DFT results

| compound | space group | method | shear modulus [GPa] | Young's modulus (Y) [GPa] |
|---|---|---|---|---|
| molybdenum trioxide | R3 | r2SCAN+U | 22 | 59 |
| Bi$_3$O$_{16}$SnTa$_3$W | C2 | r²SCAN | 49 | 126 |
| Lu2OF4 | Pmc21 | r²SCAN | 53 | 138 |
| Ag$_5$Hf$_{12}$Os$_9$ | Cmmm | r²SCAN | 78 | 204 |